Computed values

We ran r²SCAN+rVV10//rev-vdW-DF2 on Ta(NH2)F5 on N-terminated ε-TaN(10-11) (remark: the same calculation in rev-vdW-DF2 missed its lab check; a bond is so stretched that an adsorbate may be little more than its pieces; some starts fell apart, so it may be short-lived) and found that its formation energy relative to Ta(s), HF(g), NH3(g) and H2(g) is -10.48 eV.
We ran RPBE//rev-vdW-DF2 on SiFI2 on Si-terminated RhSi(011) in the MnP structure, indexed with b < a < c (remark: the same calculation in rev-vdW-DF2 missed its lab check; some starts fell apart, so it may be short-lived) and found that its formation energy with HF(g), SiH4(g), HI(g) and H2(g) as reference species is -2.96 eV.
We ran r²SCAN+rVV10//rev-vdW-DF2 on MoO(OH)Cl2 adsorbed on Si-terminated tetragonal MoSi2(112) (remark: the same calculation in rev-vdW-DF2 missed its lab check) and found that its formation energy relative to Mo(s), HCl(g), H2O(g) and H2(g) is -4.15 eV.
We ran r²SCAN+rVV10//rev-vdW-DF2 on CH2CC adsorbed on Al/Sc-terminated Al3Sc(111) (remark: the same calculation in rev-vdW-DF2 missed its lab check) and found that its ΔE_form (ref. CH4(g) and H2(g)) is 4.53 eV.
When H_i near the interfaces of the HfO2/SiO2/Si(001) stack (0.7 Å into the Si from interface 1, the upper (001) face of Si against SiO2, bonded to 2 Si at charge +1, bonded to 1 Si at charge -1, Fermi level at the VBM of Si, against H2 molecules) is calculated with HISS (remark: one site in one model; not checked against measurements), the defect formation energy E_f for q = +1 is 0.23 eV, the defect formation energy E_f for q = 0 is 1.35 eV and the defect formation energy E_f for q = -1 is 2.53 eV.
We ran rev-vdW-DF2 on CCHC/Ru(0001) (remark: this method missed its lab check) and found that its ΔE_form (ref. CH4(g) and H2(g)) is 3.27 eV.
When H_O (one H on an O site) in amorphous In-Ga-Zn oxide with In:Ga:Zn = 2:1:1 (mean over sites, Fermi level at the conduction band minimum, against ½O2 and ½H2) is calculated with DD-PBE0 (remark: a learned potential made the glass; not checked against measurements; some of its traps are shallow in r2SCAN, and may ionise in a larger cell), the E^f (q = -1) is 4.48 eV.
We ran rev-vdW-DF2 on cyclo[CH(SiCl)CHCHCHCH] adsorbed on Ni/Si-terminated NiSi(010) (axes b < a < c) (remark: this method missed its lab check) and found that its formation energy with HCl(g), SiH4(g), CH4(g) and H2(g) as reference species is 2.63 eV.